First-principles data

## intermetallic NaLiZn₂Bi₂ [P3̄m1, no. 164], temperature: 300, doping: 20
DFT-r2SCAN results
two-signed thermopower at 300 K: 0 uV/K